Simulation summary

rock-salt LuN / WC (remark: doubtful) / Voigt–Reuss–Hill shear modulus: 145.6 GPa / Young's modulus (Voigt–Reuss–Hill average): 339.7 GPa / elastic modulus C11: 370.1 GPa / elastic modulus C12: 69.36 GPa / elastic modulus C44: 142.5 GPa / Poisson's ratio from the Hill-averaged bulk and shear moduli: 0.166
Ti2NiPtSi2 (P-4m2, No. 115) / DFT (PBE) (remark: doubtful) / directional harmonic mean hole mass ⟨1/m_h*⟩⁻¹: 0.890 m₀
TiCuAl4 (P4/nmm), V substituting for Ti, 1 in 4 / DFT (PBE) / a-axis lattice constant: 4.034 Å / length of lattice vector c: 13.28 Å / avg. dopant–NN distance (8 neighbors): 2.645 Å / ΔV_atom/V_atom: -1.424 %
Mo3SeS2Te3, ultrathin sheet / WC (remark: doubtful: it includes the strain energy of another functional's geometry) / E_mix (reference: MoSTe and MoSeTe sheets of the same type): 8.119 meV per atom
SrAl2Si2 (P-3m1, No. 164), (10-11) face, 9.7 Å thin film / PW91 / DOS near E_F (about ±0.2 eV): 0.059 states/eV per atom
TiO2 (P3221, No. 154) / HSE06 hybrid DFT / calculated minimum vertical band gap: 5.149 eV [observed: TiO2 (anatase, I41/amd): smallest direct gap = 3.5 eV]
BiSi2NbO8 (I-4m2, No. 119), P replacing O (2-fold site), substitution level 1/24 / LAK (remark: doubtful: it includes the strain energy of another functional's geometry) / energy of substitution: 6.83 eV
Al2Si2O7 (C2/c, No. 15) / SevenNet-0 (machine-learned potential) / volume: 10.9 Å³/atom
ordered Hg0.5Zn0.5S (R3m, No. 160), (11-20) face, 7.9 Å thin film / DFT (PBEsol) / ionization potential: 5.89 eV
ScB2AlN4 (P3m1) / HSE06 hybrid DFT / calculated energy band gap: 3.17 eV
AuAg6 (R-3, No. 148), (11-20) face, 11.4 Å thin film / DFT (PBEsol) / vacuum work function: 4.35 eV
ordered GaTe0.5Se0.5 (P3m1, No. 156), ultrathin sheet, 1-layer / PBE+D3 (remark: doubtful) / conduction band minimum below the vacuum level: 4.24 eV